| formula | symmetry | method | magnetic moment [μB/atom] |
|---|---|---|---|
| copper nickel cobalt sulfide CuNiCo4S8 | F-43m | r2SCAN | 0.0 |